First-principles data

formula; space group; case; method; result
WSTe; P-6m2; neutral H interstitial, 24-atom cell; HSE06+D3(BJ); calculated gap between filled and empty levels 0.000 eV
phosphorus pentasulfide; C2/c; germanium-on-phosphorus substitution (GeP), substituted fraction x = 1/8; HSE06+D3(BJ); "calculated gap between filled and empty levels 1.128 eV; net spin moment of the cell 1 μB; largest spin moment on one atom 0.369 μB"
In5AlAs3Sb3; Pm; zinc-on-indium substitution (ZnIn) (site 4 of 5), substituted fraction x = 1/10; LDA; calculated gap between filled and empty levels 0.000 eV
In2Ga2P3As; Pm; neutral phosphorus vacancy (VP) (site 6 of 6), 32-atom supercell; r2SCAN; calculated gap between filled and empty levels 0.000 eV
SnSb4Se7; P-3m1; -; r2SCAN; calculated gap between filled and empty levels 0.187 eV
IrTe6I3; R-3c; Fe substituting for Ir, 1 in 4; PBEsol; calculated gap between filled and empty levels 0.312 eV
B20 RuGe; -; sulfur-on-germanium substitution (SGe), substituted fraction x = 1/16; HSE06; "calculated gap between filled and empty levels 0.000 eV; net spin moment of the cell 2 μB; largest spin moment on one atom 0.249 μB"
Cu4Zn2Sn2CSe7; Cm; far pair; PBEsol; calculated gap between filled and empty levels 0.000 eV